| Crystal | Space group | System | Functional | Remark | Result | expt. |
|---|---|---|---|---|---|---|
| ZrMoSeTe3 | P3m1 | neutral Zr-on-Mo antisite, 24-atom cell | DFT (LDA) | - | mean density of states in a window of roughly ±0.4 eV centred on E_F 0.617 states/eV per atom | - |
| TiNi2Ga | P4/mmm | neutral antisite Ni on the Ti sublattice, periodic cell with 32 atoms | DFT-r2SCAN | - | mean density of states in a window of roughly ±0.4 eV centred on E_F 0.683 states/eV per atom | - |
| YSi3 | I4/mmm | Ti on the Y site (site 2 of 2), 25% Ti-doped | DFT (LDA) | - | mean density of states in a window of roughly ±0.4 eV centred on E_F 0.453 states/eV per atom | - |
| Ag3Cu2NiSn2 | P-4m2 | - | DFT-r2SCAN | - | mean density of states in a window of roughly ±0.4 eV centred on E_F 0.331 states/eV per atom | - |
| Sc4BiAs2 | P21/m | - | DFT-r2SCAN | - | mean density of states in a window of roughly ±0.4 eV centred on E_F 0.584 states/eV per atom | - |
| CaNi2Zn3 | P6/mmm | - | DFT-r2SCAN | - | mean density of states in a window of roughly ±0.4 eV centred on E_F 0.472 states/eV per atom | - |
| FeCoB2 | Amm2 | - | DFT-PBEsol | - | mean density of states in a window of roughly ±0.4 eV centred on E_F 0.754 states/eV per atom; degree of spin polarisation around E_F -15.92 %; Hill shear modulus 143.3 GPa; VRH-averaged elastic modulus E 373.1 GPa; largest single-site spin moment (m_max) 0.785 Bohr magnetons; FeB–CoB mixing energy (Cmcm endmembers as reference) 6.570 meV atom⁻¹ | - |
| Hf4S3Se4Te | P3m1 | - | r2SCAN+SOC | - | mean density of states in a window of roughly ±0.4 eV centred on E_F 0.185 states/eV per atom | - |
| Sr2Mg5In3 | C222 | - | DFT-r2SCAN | - | mean density of states in a window of roughly ±0.4 eV centred on E_F 0.432 states/eV per atom | - |
| Ta2Cu3 | I4/mmm | Zn on the Cu site (next to 8 Cu and 4 Ta), substituted fraction x = 1/15 | DFT-PBEsol | - | mean density of states in a window of roughly ±0.4 eV centred on E_F 0.753 states/eV per atom | - |
| delta-AuSn | - | Be on the Au site, substituted fraction x = 1/16 | DFT-r2SCAN | - | mean density of states in a window of roughly ±0.4 eV centred on E_F 0.330 states/eV per atom | - |
| SnGe11 | C222 | - | HSEsol | - | mean density of states in a window of roughly ±0.4 eV centred on E_F 0.015 states/eV per atom | - |
| MgGa2 | Fd-3m | - | r2SCAN+SOC | - | mean density of states in a window of roughly ±0.4 eV centred on E_F 0.413 states/eV per atom | - |
| Nb2Si3C5 | P3m1 | - | HISS | - | mean density of states in a window of roughly ±0.4 eV centred on E_F 0.238 states/eV per atom | - |
| Co3GaAl3 | R-3m | Zn on the Ga site, substituted fraction x = 1/4 | HISS | - | mean density of states in a window of roughly ±0.4 eV centred on E_F 0.272 states/eV per atom; degree of spin polarisation around E_F 3.92 %; total spin moment per cell 10.4 Bohr magnetons; largest single-site spin moment (m_max) 1.012 Bohr magnetons | - |
| Ta2W2Mo3P7 | P3m1 | neutral Ta self-interstitial, periodic cell with 56 atoms | vdW-DF | - | mean density of states in a window of roughly ±0.4 eV centred on E_F 0.407 states/eV per atom | - |
| TaRu3B | Pm-3m | - | SG4 | - | mean density of states in a window of roughly ±0.4 eV centred on E_F 0.307 states/eV per atom | - |
| Ta5NbN3 | R3 | - | HSE12s | - | mean density of states in a window of roughly ±0.4 eV centred on E_F 0.356 states/eV per atom | - |
| Fe3PtNi4 | R-3m | neutral vacancy on the Fe sublattice, periodic cell with 32 atoms | DFT-PBEsol | - | mean density of states in a window of roughly ±0.4 eV centred on E_F 1.065 states/eV per atom; degree of spin polarisation around E_F -51.39 %; total spin moment per cell 41.16 Bohr magnetons; largest single-site spin moment (m_max) 2.756 Bohr magnetons | - |
| TaSe2 | P-6m2 | Ru substituting for Ta (site 1 of 3), 1 in 16 | HSE06+D3(BJ) | doubtful: the cells may differ in a second way, such as a distortion that only some of them made, so their differences needn't come from the stated change | mean density of states in a window of roughly ±0.4 eV centred on E_F 0.372 states/eV per atom | - |
| NaTcCl6 | R-3m | - | DFT-r2SCAN | - | mean density of states in a window of roughly ±0.4 eV centred on E_F 1.000 states/eV per atom | - |
| Cr2WMoC4 | Pmm2 | Mn on the Cr site (site 2 of 2), substituted fraction x = 1/8 | DFT-PBEsol | - | mean density of states in a window of roughly ±0.4 eV centred on E_F 0.284 states/eV per atom | - |
| HfCoSi | Pnma | neutral Co-on-Si antisite, 24-atom cell | r2SCAN+rVV10 | - | mean density of states in a window of roughly ±0.4 eV centred on E_F 0.682 states/eV per atom | - |
| NbCo5 | F-43m | Ta on the Nb site, substituted fraction x = 1/4 | DFT-r2SCAN | - | mean density of states in a window of roughly ±0.4 eV centred on E_F 1.149 states/eV per atom; degree of spin polarisation around E_F -59.79 %; total spin moment per cell 29.94 Bohr magnetons; largest single-site spin moment (m_max) 1.767 Bohr magnetons | - |
| Pt3ZrTeSe7 | P3m1 | P substituting for Se (site 7 of 7), 1 in 21 | HSE06+D3(BJ) | doubtful: the average over energy may be far from the value at the Fermi level itself, and can even change the other way | mean density of states in a window of roughly ±0.4 eV centred on E_F 0.124 states/eV per atom | - |
| Ca2RhPdSn4 | Amm2 | neutral antisite Sn on the Pd sublattice, periodic cell with 32 atoms | HSEsol | - | mean density of states in a window of roughly ±0.4 eV centred on E_F 0.316 states/eV per atom | - |
| NiAs-type AlAs | P63/mmc | Ga substituting for Al, 1 in 24 | r2SCAN-L | - | mean density of states in a window of roughly ±0.4 eV centred on E_F 0.227 states/eV per atom | - |
| Hf6VC7 | C2/m | neutral vacancy on the C sublattice (site 4 of 4), periodic cell with 42 atoms | DFT-PBEsol | - | mean density of states in a window of roughly ±0.4 eV centred on E_F 0.218 states/eV per atom | - |
| La4BiAs2Se | P2/m | Mn on the Bi site, substituted fraction x = 1/4 | DFT-HSE06 | - | mean density of states in a window of roughly ±0.4 eV centred on E_F 0.305 states/eV per atom; degree of spin polarisation around E_F -11.78 %; total spin moment per cell 6.032 Bohr magnetons; largest single-site spin moment (m_max) 5.188 Bohr magnetons | - |
| ordered ScTe0.5Se0.5 | P-6m2 | neutral He interstitial, periodic cell with 36 atoms | DFT-r2SCAN | - | mean density of states in a window of roughly ±0.4 eV centred on E_F 0.690 states/eV per atom | - |
| Pb2FeNbO6 | I4/mmm | - | DFT-PBEsol | not the ground state | mean density of states in a window of roughly ±0.4 eV centred on E_F 0.190 states/eV per atom; degree of spin polarisation around E_F 1.82 %; largest single-site spin moment (m_max) 3.826 Bohr magnetons | PbFe0.5Nb0.5O3 (alloy, rhombohedral perovskite, R3): ordered moment 2.55 μB (polycrystal, for Fe, 4.2 K, neutron diffraction) |
| NbWV2O8 | Cm | N on the O site (site 4 of 8), substituted fraction x = 1/24 | DFT-r2SCAN | - | mean density of states in a window of roughly ±0.4 eV centred on E_F 0.235 states/eV per atom; degree of spin polarisation around E_F 79.20 %; total spin moment per cell 13.93 Bohr magnetons; largest single-site spin moment (m_max) 1.730 Bohr magnetons | - |